Simulation summary

Compound; Symmetry; Case; Theory; Result
SnSi9; I-4; -; PBEsol; lowest Γ-point phonon frequency excluding acoustic modes (imaginary reported as negative) 120.1 cm-1
tetragonal Ba4CaTe5; I4/mmm, #139; -; r2SCAN; lowest Γ-point phonon frequency excluding acoustic modes (imaginary reported as negative) 26.99 cm-1
trigonal LaH2I; P-3m1, #164; under +1.8% shear between [11-20] and [0001]; rVV10; lowest Γ-point phonon frequency excluding acoustic modes (imaginary reported as negative) 36.09 cm-1
tetragonal Mn2As; P4/nmm, #129; ε_[100] = +1%, uniaxial; PBEsol; lowest Γ-point phonon frequency excluding acoustic modes (imaginary reported as negative) 63.73 cm-1
orthorhombic Pd5Ag3; Cmmm, #65; ε_[010] = +0.8%, uniaxial; PET-OMAD-S (machine-learned potential); lowest Γ-point phonon frequency excluding acoustic modes (imaginary reported as negative) 92.20 cm-1
MgGa2S4; P-42m; -; PBEsol+D3(BJ)-ATM; "lowest Γ-point phonon frequency excluding acoustic modes (imaginary reported as negative) 99.10 cm-1; ⟨ε∞⟩ 5.584; directionally averaged long-wavelength refractive index 2.363; extraordinary minus ordinary refractive index -0.112"
tetragonal CsSnCl3; I4/mcm, #140; cell parameters taken from CsSnBr3; PBEsol0; lowest Γ-point phonon frequency excluding acoustic modes (imaginary reported as negative) -140.6 cm-1
tetragonal SrRhGa3; I4mm, #107; -; SevenNet-l3i5 (machine-learned potential); lowest Γ-point phonon frequency excluding acoustic modes (imaginary reported as negative) 57.22 cm-1